First-principles data

crystal	space group	functional	formation energy [eV per atom]
Y3Ti2N4	C2/m	r2SCAN	-1.72